formula & space group & system & theory & result \\
\hline
CaZr₂Pt₃ & P4/mmm & - & PET-OMat-S (machine-learned potential) & lowest optical phonon frequency at Γ (imaginary shown as negative) 39.28 1/cm \\
HgMgSeTe & Pmn2₁ & - & SevenNet-l3i5 (machine-learned potential) & lowest optical phonon frequency at Γ (imaginary shown as negative) 15.94 1/cm \\
Ta₂Zn₂C & R-3m & - & SevenNet-l3i5 (machine-learned potential) & lowest optical phonon frequency at Γ (imaginary shown as negative) 71.03 1/cm \\
SnSi5 & Fmm2 & - & MACE-MPA-0 (machine-learned potential) & lowest optical phonon frequency at Γ (imaginary shown as negative) 39.26 1/cm \\
TaRuCoPt & Pmmm & - & SevenNet-0 (machine-learned potential) & lowest optical phonon frequency at Γ (imaginary shown as negative) 73.86 1/cm \\
MnRePt₆Ni & Fmm2 & - & PET-OMat-S (machine-learned potential) & lowest optical phonon frequency at Γ (imaginary shown as negative) 79.04 1/cm \\
Au₂Al₃ & P-3m1 & - & EAM (force field) & lowest optical phonon frequency at Γ (imaginary shown as negative) 63.65 1/cm \\
YAgCuGa & F-43m & - & PET-OMat-S (machine-learned potential) & lowest optical phonon frequency at Γ (imaginary shown as negative) 90.92 1/cm \\
Cs2Ag2NiPdSe4 & Pmm2 & - & GGA-PBEsol & lowest optical phonon frequency at Γ (imaginary shown as negative) -54.83 1/cm \\
Hf₄Ga₂S & C2/m & - & PET-OMat-S (machine-learned potential) & lowest optical phonon frequency at Γ (imaginary shown as negative) 71.98 1/cm \\
BaPb₃S₄ & P4/mmm & - & GGA-PBEsol & lowest optical phonon frequency at Γ (imaginary shown as negative) -59.16 1/cm \\
Rh3ReAs4 & Pm & - & MACE-MPA-0 (machine-learned potential) & lowest optical phonon frequency at Γ (imaginary shown as negative) 58.01 1/cm \\
Cs₂LiNF₆ & Fm-3m & at 3 GPa & GGA-PBEsol & lowest optical phonon frequency at Γ (imaginary shown as negative) -331.8 1/cm \\
BaCd₂P₂ & P-3m1 & - & GGA-PBEsol & lowest optical phonon frequency at Γ (imaginary shown as negative) 67.25 1/cm \\
W2Fe6SiGe3 & I4mm & - & MACE-MPA-0 (machine-learned potential) & lowest optical phonon frequency at Γ (imaginary shown as negative) 71.23 1/cm \\
NbTa₄Mo & C2/m & - & GGA-PBEsol & lowest optical phonon frequency at Γ (imaginary shown as negative) 110.5 1/cm \\
Sc₅Co₄In & P4/mmm & - & PET-OMat-S (machine-learned potential) & lowest optical phonon frequency at Γ (imaginary shown as negative) 51.54 1/cm \\
MgLi₂SiS₂Se₂ & C2 & - & GGA-PBEsol & lowest optical phonon frequency at Γ (imaginary shown as negative) 80.14 1/cm; mean high-frequency relative permittivity 4.738; static refractive index n(0) averaged over directions 2.177 \\
CoNiAgCu & Pmm2 & - & DFT-LDA & lowest optical phonon frequency at Γ (imaginary shown as negative) 102.0 1/cm \\
TiCu₃ & Fm-3m & - & PET-OMAD-S (machine-learned potential) & lowest optical phonon frequency at Γ (imaginary shown as negative) 152.0 1/cm \\
V₂ZrTaW₄Si₄ & Amm2 & - & PET-MAD-S 1.6 (machine-learned potential) & lowest optical phonon frequency at Γ (imaginary shown as negative) 87.31 1/cm \\
AgPd4Sn & F-43m & - & r²SCAN & lowest optical phonon frequency at Γ (imaginary shown as negative) -65.06 1/cm \\
LuInCr₂O₈ & P-3m1 & - & GGA-PBEsol & lowest optical phonon frequency at Γ (imaginary shown as negative) -27.80 1/cm; mean high-frequency relative permittivity 4.640; static refractive index n(0) averaged over directions 2.154 \\
HgPb₄Se₄Te & I4mm & - & PET-OMat-S (machine-learned potential) & lowest optical phonon frequency at Γ (imaginary shown as negative) -48.43 1/cm \\